First-principles data

RPA@r2SCAN run on ZnMgSe2 [#156] finished: enthalpy of formation = -1.19 eV atom⁻¹
MACE-MPA-0 (machine-learned potential) run on TiAuB [P-3m1] finished: elastic stiffness coefficient c44 = 10.79 GPa, Poisson's ratio (Hill) = 0.321, longitudinal sound velocity v_l (polycrystalline) = 3.424 km/s, transverse sound velocity v_t of the polycrystalline aggregate = 1.757 km/s, Debye temperature Θ_D from the average sound velocity = 245.3 K
r²SCAN run on Zn6S5Se [#156] finished: wavenumber of the lowest-lying optical phonon at the Brillouin zone centre (negative if imaginary) = 39.57 cm-1, mean κ_lat (T = 300 K) = 18.56 W m-1 K-1, κ_L perpendicular to c at 300 K = 20.42 W m-1 K-1, average lattice thermal conductivity of the isotopically pure crystal at 300 K = 19.58 W m-1 K-1
HSE run on Y4FeRuNi2 [I4/mmm], -2.25% biaxial strain in the (110) plane finished: cell volume per atom = 18.5 Å3/atom
r²SCAN run on Sn3Pb5 [P-43m] finished: mean density of states in a window of roughly ±0.4 eV centred on E_F = 0.200 states/eV per atom, maximum zone-centre vibrational frequency of the computational cell = 141.1 cm-1, enthalpy of mixing ΔH_mix with respect to pure Fd-3m tin and Fd-3m lead = 30.51 meV atom⁻¹
SevenNet-0 (machine-learned potential) run on La2GeMoO8 [#82], +1.6% (001) biaxial strain finished: energy difference ΔE with respect to the unstrained lattice = 3.986 meV atom⁻¹, average in-plane stress (tensile positive) = 2.818 GPa
HSE run on BaLa2Ag [P4mm] finished: cell volume per atom = 38.0 Å3/atom
HSE run on AlGa2Cu3 [#123] finished: wavenumber of the lowest-lying optical phonon at the Brillouin zone centre (negative if imaginary) = 84.46 cm-1